Relaxed structures from a DFT study of these cases:
- bulk polar (Pca21) ZrO2; stress-free
- bulk CsCl-type RhAl; stress-free
- a shorted capacitor of polar (Pca21) ZrO2 (001) between RhAl(110) electrodes; 8 cation planes thick, CsCl-type RhAl strained to fit the film, abrupt single-domain model

They can include metastable forms, forms that only their symmetry keeps from distorting, and reference structures, such as a clean host or a free molecule. Many lattices were held, and may come from another functional. Learned potentials proposed many of the starting structures, and made any amorphous part.

A periodic stack of film and electrode (30 Al, 96 O, 30 Rh and 48 Zr atoms), relaxed in r2SCAN+rVV10 with its third lattice vector free:
204
Lattice="5.2694 0 0 0 15.1772 0 0.9503 -4.7091 31.1823" pbc="T T T"
Zr 2.559 12.952 0.003
Zr 2.62 2.555 0.125
Zr 5.201 15.022 0.145
O 0.854 6.668 0.541
O 3.434 11.146 0.536
O 0.806 1.646 0.672
O 0.843 11.84 0.696
O 3.483 0.905 0.816
O 3.535 6.056 0.917
O 4.115 8.688 0.924
O 1.491 9.115 0.879
O 1.461 4.074 1.093
O 4.11 3.606 1.279
O 4.07 13.719 1.395
O 1.454 14.17 1.37
Zr 0.149 7.631 2.345
Zr 2.805 10.058 2.327
Zr 0.229 2.588 2.528
Zr 2.846 4.956 2.57
Zr 0.257 12.731 2.608
Zr 2.902 -0.098 2.668
O 1.919 6.671 3.119
O 4.605 11 3.077
O 2.041 1.671 3.176
O 2.014 11.716 3.206
O 4.692 0.881 3.262
O 4.609 5.998 3.251
O 3.84 8.663 3.569
O 1.209 9.03 3.558
O 1.269 3.988 3.742
O 3.926 3.585 3.791
O 3.969 13.68 3.877
O 1.332 14.11 3.863
Zr 2.508 7.658 4.935
Zr 5.15 10.012 4.935
Zr 2.53 2.605 5.081
Zr 5.149 4.967 5.066
Zr 2.527 12.71 5.117
Zr 5.173 -0.115 5.15
O 3.356 0.854 5.711
O 0.741 1.635 5.721
O 3.349 5.945 5.672
O 0.755 6.686 5.68
O 3.395 10.982 5.673
O 0.715 11.734 5.669
O 4.098 8.624 6.185
O 1.462 9.053 6.183
O 4.08 3.577 6.312
O 1.448 3.991 6.296
O 4.074 13.681 6.376
O 1.445 14.087 6.371
Zr 5.489 7.665 7.518
Zr 2.857 10.001 7.523
Zr 2.859 -0.113 7.644
Zr 5.486 2.604 7.6
Zr 2.847 4.966 7.581
Zr 5.492 12.707 7.625
O 4.663 0.848 8.22
O 2.021 1.641 8.216
O 4.65 5.933 8.18
O 1.998 6.698 8.201
O 4.636 10.973 8.212
O 2.024 11.737 8.201
O 3.926 3.576 8.832
O 1.295 3.992 8.826
O 3.923 8.624 8.774
O 1.29 9.049 8.777
O 1.304 -1.085 8.886
O 3.945 13.675 8.887
Zr 2.521 2.59 10.114
Zr 5.153 4.956 10.1
Zr 2.515 7.668 10.076
Zr 5.157 10.011 10.083
Zr 2.525 12.72 10.148
Zr 5.153 -0.117 10.163
O 3.334 0.82 10.705
O 0.704 1.654 10.701
O 3.34 5.911 10.682
O 0.723 6.706 10.721
O 3.367 10.968 10.733
O 0.726 11.75 10.737
O 1.425 3.985 11.346
O 4.082 8.625 11.336
O 1.449 9.055 11.349
O 4.067 -1.521 11.42
O 1.443 -1.074 11.416
O 4.076 3.562 11.357
Zr 5.488 2.567 12.64
Zr 2.835 4.947 12.585
Zr 5.501 7.688 12.616
Zr 2.873 10.035 12.627
Zr 2.882 -0.11 12.68
Zr 5.523 12.724 12.675
O 4.73 0.745 13.113
O 2.082 1.692 13.129
O 4.651 5.912 13.157
O 2.033 6.727 13.213
O 4.7 10.952 13.231
O 2.071 11.801 13.235
O 3.915 3.567 13.872
O 1.315 4.011 13.865
O 3.951 8.632 13.888
O 1.319 9.089 13.911
O 4.007 -1.536 13.988
O 1.351 -1.052 13.973
Zr 5.108 4.987 15.037
Zr 2.463 2.586 15.126
Zr 2.498 7.68 15.116
Zr 5.155 -0.123 15.183
Zr 5.152 10.048 15.161
Zr 2.537 12.748 15.217
O 0.552 1.776 15.358
O 3.278 0.727 15.451
O 0.627 6.8 15.585
O 3.328 10.945 15.65
O 3.317 5.918 15.703
O 0.705 11.838 15.688
O 4.037 3.607 16.385
O 1.275 4.153 16.399
O 3.994 8.599 16.431
O 1.39 9.062 16.538
O 3.982 -1.504 16.64
O 1.41 -1.024 16.573
O 2.187 2.04 17.359
Zr 5.475 2.624 17.465
Zr 5.451 7.584 17.542
Zr 2.836 0.151 17.569
Zr 2.823 4.863 17.598
Zr 5.529 -2.483 17.701
Zr 2.941 9.982 17.661
O 4.875 0.733 17.801
O 1.677 6.426 18.012
O 4.721 10.89 17.981
O 2.008 11.666 18.174
O 4.253 6.129 18.292
Al 5.258 0.862 19.798
Rh 4.687 3.44 20.016
Rh 1.382 6.214 20.128
Al 3.956 6.268 20.083
Al 1.968 11.385 20.054
Rh 1.05 -1.381 20.222
Al 3.688 -1.418 20.237
Rh 2.71 0.994 20.223
Al 2.065 3.554 20.183
Rh 2.936 8.836 20.173
Rh 4.592 11.302 20.177
Al 5.58 8.819 20.25
Al 3.787 2.354 22.133
Al 5.58 4.88 22.054
Al 5.519 -2.677 22.211
Al 1.99 -0.15 22.235
Rh 4.632 -0.119 22.25
Rh 1.127 2.38 22.206
Rh 2.969 4.919 22.161
Al 2.076 7.449 22.172
Rh 4.719 7.43 22.205
Al 3.805 10.006 22.217
Rh 2.885 -2.693 22.261
Rh 1.164 10.001 22.268
Al 2.034 3.643 24.187
Rh 4.667 3.651 24.199
Rh 1.149 6.136 24.212
Al 3.79 6.153 24.228
Rh 2.943 8.679 24.236
Rh 1.141 -1.375 24.254
Al 3.778 -1.397 24.285
Rh 2.893 1.132 24.255
Al 5.535 1.133 24.257
Al 5.58 8.708 24.32
Al 2.042 11.246 24.338
Rh 4.686 11.259 24.301
Rh 2.888 4.87 26.245
Rh 2.949 -2.611 26.322
Al 5.621 -2.547 26.304
Rh 4.669 -0.097 26.328
Rh 1.142 2.42 26.261
Al 3.794 2.402 26.275
Al 5.497 4.879 26.33
Al 1.934 7.33 26.262
Rh 4.605 7.34 26.308
Al 3.835 9.967 26.263
Al 2.078 -0.124 26.387
Rh 1.277 9.943 26.367
O 3.985 9.925 28.063
Rh 5.402 -3.663 28.341
Al 5.709 1.148 28.257
Al 1.945 3.708 28.345
Rh 2.689 8.182 28.342
Al 3.768 -1.303 28.443
Rh 2.895 1.359 28.362
Rh 4.531 3.639 28.37
Al 5.374 8.593 28.4
Rh 1.264 -1.222 28.475
Rh 1.025 5.983 28.456
Al 3.716 5.978 28.493
Al 2.491 -4.243 28.64
O 3.524 -2.945 29.396
O 4.854 1.804 29.691
O 4.677 -0.848 29.973
O 2.41 9.712 30.031
O 5.142 8.947 30.121
Zr 6.017 0.288 31.148
Zr 3.565 2.819 31.056
Zr 6.131 5.563 31.089
